TASK on r2SCAN+rVV10 geometries gives 2H-MoTe2 (P63/mmc) with Nb on 4.17% of the Mo sites (5.4×10²⁰ cm⁻³) (bulk layered crystal, periodic array of neutral dopants, at the undoped r2SCAN+rVV10 lattice, no spin-orbit coupling) (remark: the same calculation in HSE06 missed its lab check; the sampled k-points may miss some valleys) a rise of the absorption edge (undoped host with as many holes in jellium) of 0.103 eV, an optical effective mass (undoped host with as many holes in jellium) of 1.13 m_e and a unscreened plasma energy (undoped host with as many holes in jellium) of 0.812 eV.
r2SCAN+rVV10//rev-vdW-DF2 gives the reaction NiCp(NO)* → Ni(Cp)* + NO* on Ni-terminated δ-Ni2Si(100) (axes b < a < c) precovered with 13.4 Si per nm² (in-plane cell area 1.05 nm²) (remark: the same calculation in rev-vdW-DF2 missed its lab check on clean surfaces' barriers; it binds differently on the clean surface) an energy of the transition state less that on the clean surface, both relative to the gas of 0.07 eV.
LAK on r2SCAN geometries gives an O atom (neighbours Ga at 1.78 Å (which has 3 O), Zn at 2.01 Å (5 O), In at 2.12 Å (5 O); 2.69 Å from the defect) at an O vacancy holding one H (charge +1; as H on metal; the missing O was bonded to 2 Ga and 1 Zn; nearest metals Ga at 1.8 Å, Ga at 1.9 Å, Zn at 2.2 Å, Ga at 2.9 Å and Zn at 3.4 Å) in amorphous indium gallium zinc oxide with an atomic ratio of In:Ga:Zn = 1:3:2 (remark: such values missed their lab check; a learned potential made the glass) a quadrupole coupling C_Q of ¹⁷O of 4.45 MHz and a field-gradient asymmetry η of 0.88.
r2SCAN on HSE06 geometries gives N_Ge–C_Ge in diamond-cubic Ge (at the measured lattice, charge 0, spin 1/2, about C3v symmetry, nucleus: Ge with 4 Ge at 2.45 Å, 7.51 Å from the atom with the most spin, mean of 3 alike) (remark: the isotropic part lacks core polarization) an isotropic ⁷³Ge hyperfine coupling a of -1.65 MHz and an axial ⁷³Ge hyperfine coupling b (A∥ = a + 2b) of -0.46 MHz.
HSE06 gives W_Hf–La_Hf in monoclinic HfO2 (P21/c, no. 14) (most favourable atomic arrangement for each defect charge) (remark: the supercell may bias an open shell's anisotropy; not checked against measurements) a change in formation energy at a hydrostatic volume change of -1.5% (charge -1, Fermi level at the valence band top) of 237 meV, a change in formation energy at a hydrostatic volume change of +1.5% (charge -1, Fermi level at the valence band top) of -226 meV, a change in formation energy at -2% biaxial strain in the (001) plane (charge -1, Fermi level at the valence band top) of 422 meV, a change in formation energy at +2% biaxial strain in the (001) plane (charge -1, Fermi level at the valence band top) of -445 meV, a change in formation energy at -1% strain under uniaxial stress along [100] (charge -1, Fermi level at the valence band top) of 110 meV and a change in formation energy at +1% strain under uniaxial stress along [100] (charge -1, Fermi level at the valence band top) of -115 meV.
PBEsol ΔSCF on r2SCAN+rVV10 geometries predicts that an N atom (bonded to 2 C and Hf, and to Ta of the surface; one of 2 alike) of intact adsorbed HfCp(NMe2)3 on bare Ta(110) surface (adsorbed at a surface density of 0.81 × 10¹⁴ per cm²) (remark: not checked against measurements; partly dissociated, with a bond stretched by over 18%) has a core-level N 1s binding-energy shift (relative to N bonded to 2 C and Hf in gaseous HfCp(NMe2)3, a mean over 3 such atoms, after adding the adsorbate-free surface's work function) of 0.69 eV.
r2SCAN on HSE06 geometries gives Zn_Al–Hf_Al in wurtzite AlN (charge +1, spin 1/2, about Cs symmetry, nucleus: N with 3 Al at 1.85 to 1.88 Å and 1 Zn at 1.96 Å, 3.31 Å from the atom with the most spin, mean of 2 alike) a quadrupole coupling eQVzz/h of ¹⁴N of 1.13 MHz and a net spin on the atom (in its Voronoi cell) of 0.065 electrons.
harmonic transition-state theory on rev-vdW-DF2 gives the splitting of adsorbed SiH3Cl into adsorbed SiH3 and one Cl adatom on the Si-terminated (112) face of tetragonal WSi2 precovered with chlorine at an areal density of 8.0 atoms/nm² (in-plane cell area 1.24 nm²) (remark: this method missed its lab check on clean surfaces' barriers; the surface itself rearranges; the layer has a lower arrangement that the search missed; may include a further rebuilding of the surface) a log10 of the forward rate constant in s⁻¹ (200 °C) of -10.9, a log10 of the forward rate constant in s⁻¹ (300 °C) of -7.0 and a log10 of the forward rate constant in s⁻¹ (400 °C) of -4.3.
r2SCAN+rVV10//rev-vdW-DF2 gives the reaction HCHO* → CH2* + O* on Ru(0001) precovered with 1.3 hfac per nm² (1.59 nm² cell, hfac: hexafluoroacetylacetonate) (remark: the same calculation in rev-vdW-DF2 missed its lab check on clean surfaces' barriers; the clean surface's cell may differ in width) an energy of the transition state less that on the clean surface, both relative to the gas of -0.02 eV.
rev-vdW-DF2 on r2SCAN+rVV10 geometries gives the reaction Si-O + H2 → Si-H + H-O of one molecule with one Si-O bond in a-SiO_x with x = 1.5 (simulation cell: Si44O66) (at one Si–O bond (1.66 Å) chosen for its low-lying transition state, where the attacked Si has 2 O and 2 Si neighbors and the leaving O has 2 Si neighbors and a bond angle of 147°) (remark: barely checked against measurements; the glass is a bond-switching model; probably about 0.2 eV too low, to judge by coupled cluster on molecules) a transition-state energy (relative to the free gas and the empty glass) of 1.78 eV and an activation barrier (from the molecule's lowest state beside the bond) of 1.92 eV.
optB88-vdW//rev-vdW-DF2 predicts that dissociation of adsorbed SiF2I2 into SiF2I* and I* on Si-terminated Mo5Si3(110) (remark: not checked against measurements) has a reaction energy (each species adsorbed separately) of -1.87 eV.
r2SCAN+rVV10 predicts that Li and In co-doped wurtzite ZnO (25% and 25% of cation sites, respectively) (cell relaxed to zero stress, single Zn24Li12In12O48 SQS, all units switched together via the layered hexagonal phase) (remark: not checked against measurements) has a switching barrier of 38.6 meV per formula unit, an energy of the reversed state relative to the start, with the dopants left in place of 2.4 meV per formula unit and a spontaneous polarization (half the charge switched along c) of 68.6 μC/cm².